Simulation summary

Calculations on MgNiO2 in R-3m (temperature: 300) with Boltzmann equation in r2SCAN yield a r2SCAN BTE mode-averaged phonon linewidth normalized by frequency at 300 K of 1.10 % and a ratio of coherence conductivity κc to total lattice thermal conductivity κL at 300 K (BTE with the r2SCAN functional) of 1.00 %.